An O atom (neighbours Ga at 1.82 Å (which has 5 O), Ga at 1.90 Å (5 O), In at 2.14 Å (4 O); 3.18 Å from the defect) at an O vacancy holding one H (charge 0; as H on metal; the missing O was bonded to 1 In and 3 Ga; nearest metals Ga at 1.4 Å, Ga at 2.2 Å, In at 2.3 Å, Ga at 2.7 Å and Ga at 3.3 Å) in amorphous In-Ga oxide (In:Ga = 1:2) was studied in HSE06 on r2SCAN geometries (remark: not checked against measurements; a learned potential made the glass; it may ionize in a larger cell; this form is never the stable one in HSE06), where its ¹⁷O isotropic hfcc equals -91.0 MHz, its oxygen-17 principal hyperfine parameter A of smallest magnitude equals -80.0 MHz, its intermediate-magnitude principal value of the ¹⁷O hyperfine tensor equals -80.0 MHz and its largest-magnitude ¹⁷O A-tensor principal component equals -112 MHz.

A Mn-on-Si substitution (Mn<sub>Si</sub>) in 3C-silicon carbide [No. 216] (3C polytype, charge 0, spin 3/2, about Cs symmetry, nucleus: Si with 4 C at 1.88 to 1.89 Å, 3.09 Å from the atom with the most spin, mean of 2 alike, the higher in isotropic coupling's size of 2 such) was studied in HSE06 (remark: the isotropic part lacks core polarization), where its ²⁹Si A-tensor principal component of least magnitude equals -10.9 MHz, its ²⁹Si hyperfine parameter A<sub>2</sub> (principal values ordered by magnitude) equals -11.3 MHz and its largest-magnitude principal component of A(²⁹Si) equals -13.5 MHz.

Within RPBE//rev-vdW-DF2, Ru(Me-amd)2(CO)2 adsorbed on Al-terminated RuAl(100) precovered with 4.3 C2H5 per nm² (1.61 nm² cell, Me-amd: N,N'-dimethylacetamidinate) (remark: the same calculation in rev-vdW-DF2 missed its lab check on clean surfaces; it binds differently on the clean surface) is found to have a change in adsorption energy relative to the clean surface (positive = weaker binding) of 0.88 eV.

C on As's site at the As core of the Frank partial of vacancy type in GaAs [F-43m] (Burgers vector 1/3⟨111⟩, line along ⟨110⟩, fault plane (111), lowest core structure found, one defect per 16.0 Å of line) was studied in r2SCAN (remark: not checked against measurements; includes the potential of a charged line, which depends on the cell), where its Fermi level above the bulk VBM at which the defect at the core changes between charge states +1 and -1 equals 0.36 eV.

Within PBEsol, the tetragonal polymorph of ZrO<sub>2</sub> (P42/nmc) with 6.25% of its cation sites taken by Ca and 12.5% by Nb (zero stress, one Zr<sub>26</sub>Nb<sub>4</sub>Ca<sub>2</sub>O<sub>64</sub> special quasirandom structure (SQS)) (remark: the same calculation in r2SCAN+rVV10 missed its lab check; the cell is held, and may deform if free; linear only in small fields; functionals disagree widely) is found to have a mean static relative permittivity at constant strain of 75.7, a lowest principal low-frequency permittivity at constant strain, electronic plus ionic of 21.4, an intermediate principal static κ at fixed strain of 92.5 and a maximum principal value of the clamped static dielectric tensor (constant strain) of 113.1.

a Si DB (three C back bonds) with the DB atom replaced by As near the interface of SiO<sub>2</sub> on the (0001) and (000-1) faces of 4H-SiC (at a depth of 0.8 Å in 4H-SiC, measured from interface 1 between its Si face (0001) and SiO<sub>2</sub>) was studied in TASK (remark: one site in one model; the same calculation in HSE06 missed its lab check), where its E(+1/0) − E<sub>V</sub> in terms of the 4H-SiC valence band edge equals 0.04 eV.

Within LC-ωPBE-D3(BJ)/SMD//B3LYP-D4 with no outer waters, the binding of Br⁻ to [Mg(H<sub>2</sub>O)<sub>6</sub>]²⁺ in aqueous solution to form [MgBr(H<sub>2</sub>O)<sub>5</sub>]⁺ and H<sub>2</sub>O (remark: the same calculation in ωB97M-V/SMD missed its lab check; the method's mean absolute error on like measurements is 10.4 log units) is found to have a lg K for complex formation at 25 °C of 3.3.

Within rev-vdW-DF2, the reaction SiH3CH3* → CH3* + SiH3* on Si-terminated PtSi(011) (axes b < a < c) precovered with 4.4 PF3 per nm² (lateral cell area: 1.58 nm²) (remark: this method missed its lab check on clean surfaces' barriers; the layer rearranges into a lower form than its reference; an adsorbed state may be short-lived; counts from the reactant's rearranged layer; the search may have missed a lower arrangement of the layer) is found to have a reverse activation barrier from the separately adsorbed products of 2.37 eV.